First-principles data

Compound	Case	Method	Result
transition structure for gas-phase O-atom transfer, RhH(CO)<sub>3</sub> + N<sub>2</sub>O → RhH(O)(CO)<sub>3</sub> + N<sub>2</sub>	reaction path with spin multiplicity 1	ωB97X-D3(BJ)	magnitude of the imaginary frequency 653 cm-1; total Hirshfeld charge on the first reactant's atoms 0.26 e
activated complex of the insertion MoO<sub>2</sub>Cl<sub>2</sub>(g) + GeH<sub>2</sub>(g) → MoO<sub>2</sub>(GeH<sub>2</sub>Cl)Cl(g)	step 2 of 2 on the singlet surface	ωB97X-D3(BJ)	magnitude of the imaginary frequency 50 cm-1; total Hirshfeld charge on the first reactant's atoms -0.17 e
the transition state of the gas-phase protolysis Ti(OH)F3 + H2O → Ti(OH)2F2 + HF	singlet path	ωB97X-D3(BJ)	magnitude of the imaginary frequency 553 cm-1; total Hirshfeld charge on the first reactant's atoms -0.07 e
transition state of the gas-phase ligand exchange Ru(CH2CHCH2)2(cod) + Al(CH3)3 → Ru(CH2CHCH2)(CH3)(cod) + Al(CH2CHCH2)(CH3)2	singlet path, step 1 of 2; cod: 1,5-cyclooctadiene	ωB97X-D3(BJ)	magnitude of the imaginary frequency 104 cm-1; total Hirshfeld charge on the first reactant's atoms 0.15 e
transition state of the gas-phase ligand exchange Ir(acac)(cod) + Al(CH3)2Cl → Ir(cod)Cl + Al(acac)(CH3)2	singlet path, step 2 of 2; acac: acetylacetonate, cod: 1,5-cyclooctadiene	ωB97X-D3(BJ)	magnitude of the imaginary frequency 87 cm-1; total Hirshfeld charge on the first reactant's atoms 0.17 e
second saddle point on the aqueous H<sub>2</sub>O<sub>2</sub> cleavage path of the Al-O bond of AlF<sub>2</sub>(H<sub>2</sub>O)-OAl(OH)<sub>2</sub>(H<sub>2</sub>O) (cluster model of Al<sub>2</sub>O<sub>3</sub>) with the H<sub>2</sub>O<sub>2</sub> O-O bond unbroken	3 further explicit waters, etchant at 1 mol/L, a path on which the metal first binds the new group; at this point: 2 H transfers	B3LYP-D4/C-PCM	magnitude of the imaginary frequency 249 cm-1
the transition state of the gas-phase ligand exchange Ru(Me-amd)2(CO)2 + BCl3 → Ru(Me-amd)Cl(CO)2 + BCl2N(C(CH3)(NCH3))(CH3)	singlet path, step 2 of 2; Me-amd: N,N'-dimethylacetamidinate	ωB97X-D3(BJ)	magnitude of the imaginary frequency 131 cm-1; total Hirshfeld charge on the first reactant's atoms 0.33 e
transition state of the gas-phase abstraction Ir(acac)3 + OH → Ir(CH3C(O)CHC(CH2)O)(acac)2 + H2O	doublet path; acac: acetylacetonate	ωB97X-D3(BJ)	magnitude of the imaginary frequency 1295 cm-1; total Hirshfeld charge on the first reactant's atoms 0.12 e; net spin population on the first reactant's atoms 0.37
the transition state of the gas-phase protolysis W(NH2)3Cl2 + NH3 → W(NH2)4Cl + HCl	doublet path	ωB97X-D3(BJ)	magnitude of the imaginary frequency 573 cm-1; total Hirshfeld charge on the first reactant's atoms -0.11 e; net spin population on the first reactant's atoms 0.98
Rh(CH<sub>2</sub>CHCH<sub>2</sub>)<sub>3</sub> + TiCl<sub>4</sub> → Rh(CH<sub>2</sub>CHCH<sub>2</sub>)<sub>2</sub>Cl + Ti(CH<sub>2</sub>CHCH<sub>2</sub>)Cl<sub>3</sub> ligand-exchange transition state in the gas phase	step 1 of 2 on the singlet surface	ωB97X-D3(BJ)	magnitude of the imaginary frequency 120 cm-1; total Hirshfeld charge on the first reactant's atoms 0.43 e
transition state of the gas-phase ligand exchange SiH2Cl2 + SiH4 → SiH3Cl + SiH3Cl	reaction path with spin multiplicity 1	ωB97X-D3(BJ)	magnitude of the imaginary frequency 228 cm-1; Si-Si distance (additional bond between the two reactants) 2.85 Å; Si-Si Mayer bond order (additional bond between the two reactants) 0.22; total Hirshfeld charge on the first reactant's atoms -0.12 e
transition state of the gas-phase ligand exchange Ti(N(CH3)2)3Cp + Si2H6 → TiH(N(CH3)2)2Cp + CH3N(CH3)SiH2SiH3	reaction path with spin multiplicity 1	ωB97X-D3(BJ)	magnitude of the imaginary frequency 95 cm-1; total Hirshfeld charge on the first reactant's atoms 0.21 e
the transition state of the gas-phase ligand exchange Hf(N(CH3)2)4 + SiH2I2 → Hf(N(CH3)2)3I + SiH2IN(CH3)2	singlet path	ωB97X-D3(BJ)	magnitude of the imaginary frequency 42 cm-1; total Hirshfeld charge on the first reactant's atoms 0.38 e
transition state of the gas-phase abstraction Ti(N(CH3)2)2Cl2 + NH2 → Ti(CH3NCH2)(N(CH3)2)Cl2 + NH3	on the doublet surface	ωB97X-D3(BJ)	magnitude of the imaginary frequency 1438 cm-1; Ti-N distance (additional bond between the two reactants) 2.29 Å; Ti-N Mayer bond order (additional bond between the two reactants) 0.37; total Hirshfeld charge on the first reactant's atoms -0.08 e; net spin population on the first reactant's atoms 0.46
RhF<sub>6</sub> + Zn(C<sub>2</sub>H<sub>5</sub>)<sub>2</sub> → Rh(C<sub>2</sub>H<sub>5</sub>)F<sub>5</sub> + Zn(C<sub>2</sub>H<sub>5</sub>)F ligand-exchange transition state in the gas phase	quartet path, step 1 of 2	ωB97X-D3(BJ)	magnitude of the imaginary frequency 71 cm-1; F-Zn distance (shorter additional bond between the two reactants) 2.00 Å; F-Zn Mayer bond order (shorter additional bond between the two reactants) 0.33; F-Zn distance (longer additional bond between the two reactants) 2.08 Å; F-Zn Mayer bond order (longer additional bond between the two reactants) 0.26; total Hirshfeld charge on the first reactant's atoms -0.86 e
transition state of the gas-phase reaction Hf(CH3)2Cp2 + Si(CH3)(OSiH3)3 → Hf(CH3)3Cp + Si(OSiH3)3(cyclo[CHCHCHCHCH])	singlet path; second reactant: a molecular model of a methyl; surface modeled: a low-k organosilicate	ωB97X-D3(BJ)	magnitude of the imaginary frequency 176 cm-1; Hf-H distance (additional bond between the two reactants) 2.38 Å; Hf-H Mayer bond order (additional bond between the two reactants) 0.12; Hf-O distance (additional bond between the two reactants) 2.30 Å; Hf-O Mayer bond order (additional bond between the two reactants) 0.27; total Hirshfeld charge on the first reactant's atoms 0.10 e
third transition state in the aqueous cleavage of the Si-O bond of Si(OSiH3)2(OH)-OSiH3 (a cluster model of SiO2) by HF with HCl	3 further explicit waters, etchant at 1 mol/L, its parts already together, associative path; at this point: H transfer	B3LYP-D4/C-PCM	magnitude of the imaginary frequency 522 cm-1
transition state of the gas-phase oxidative addition Ir(hfac)(CO) + CH3CH2I → Ir(C2H5)(hfac)I(CO)	singlet path; hfac: hexafluoroacetylacetonate	ωB97X-D3(BJ)	magnitude of the imaginary frequency 356 cm-1; total Hirshfeld charge on the first reactant's atoms -0.22 e
transition state of the gas-phase abstraction Sc(Me-amd)3 + CH3 → Sc(CH3NC(CH3)NCH2)(Me-amd)2 + CH4	doublet path; Me-amd: N,N'-dimethylacetamidinate	ωB97X-D3(BJ)	magnitude of the imaginary frequency 1456 cm-1; total Hirshfeld charge on the first reactant's atoms 0.05 e; net spin population on the first reactant's atoms 0.44
transition state of the gas-phase abstraction Co(tmeda)Cl2 + O → Co(CH3N(CH2)CH2CH2N(CH3)CH3)Cl2 + OH	quartet path; tmeda: tetramethylethylenediamine	ωB97X-D3(BJ)	magnitude of the imaginary frequency 1749 cm-1; Co-O distance (additional bond between the two reactants) 1.76 Å; Co-O Mayer bond order (additional bond between the two reactants) 1.08; total Hirshfeld charge on the first reactant's atoms 0.27 e; net spin population on the first reactant's atoms 2.42
TS of the protolysis MoCl<sub>3</sub>I(g) + HI(g) → MoCl<sub>2</sub>I<sub>2</sub>(g) + HCl(g)	on the triplet surface	ωB97X-D3(BJ)	magnitude of the imaginary frequency 73 cm-1; total Hirshfeld charge on the first reactant's atoms 0.08 e; net spin population on the first reactant's atoms 1.90